Simulation summary

Within r2SCAN+rVV10, hexagonal CaYTe$_{2}$ in P6$_{3}$/mmc (remark: the crystal is unstable) is found to have a tellurium release energy referenced to solid Te of 2.35 eV per Te atom.

Within r2SCAN+rVV10, Rb3CaY3Te7 in R3m (remark: the crystal is unstable) is found to have a tellurium release energy referenced to solid Te of 3.09 eV per Te atom.